DFT results

[HSE06 ΔSCF on r2SCAN+rVV10 geometries] fluorinated wurtzite ZnO(10-10), with 11.9 F per nm², surface Zn atom (bonded to O and 2 F, and to O of the adsorbate; 0.9 Å below the adsorbate-free surface's top heavy atom) beside intact adsorbed EtOH, coverage 0.75 per nm² (remark: its lab check passed, but had no case like this; the surface is metastable, as it has a lower form; its calibration, in a metal, may not carry over): core-level Zn 2p3/2 binding energy (from the vacuum level of the adsorbate-free surface, calibrated to one measured line) = 1028.06 eV